compound & case & functional & remark & result \\
\hline
dissociation step *CHCHCHCHCH → *CHCHCH + *C2H2 on the (111) facet of Cu & - & RPBE//rev-vdW-DF2 & not checked against measurements & energy of reaction with all species adsorbed separately 0.81 eV \\
the reaction SiF(CH3)3* → SiF(CH3)2* + CH3* on Ru(0001) & - & r2SCAN+rVV10//rev-vdW-DF2 & the same calculation in rev-vdW-DF2 missed its lab check & activation energy from the adsorbed reactant 0.63 eV; transition-state energy relative to the gas-phase reactant -0.03 eV \\
otherwise H-covered Si(001)-2×1 & reaction Cl* + H* → HCl(g) (recombinative desorption) with one atom from each of two neighbouring top atoms that aren't dimerised (GeH-Cl and GeH-H), 2.36 nm² cell & rev-vdW-DF2//r2SCAN+rVV10 & not checked against measurements; the surface rearranged as it relaxed & energy change of reaction, final state = separated products 0.41 eV; reaction energy, final state = products on the surface before desorption 0.29 eV; desorption energy of the volatile product 0.12 eV \\
OH-terminated a-MoO3 (4.1 OH/nm²) as a model for molybdenum native oxide & reaction OH* + aniline → NHPh* + H2O, 1.46 nm² slab cell, gas phase at 10 Pa & transition-state theory on HSE06-D3(BJ)//r2SCAN+rVV10 & r2SCAN+rVV10 missed its lab check on sticking probabilities; an electron probably moves on adsorption; an upper limit; one patch of a glass that a learned potential made; the adsorbed molecule is an ion; with estimated vibrations & Arrhenius activation energy Ea with the adsorbed state as initial state, T = 250 °C 1.68 eV; log10(k/s⁻¹) from the adsorbed state at 250 °C -4.4 \\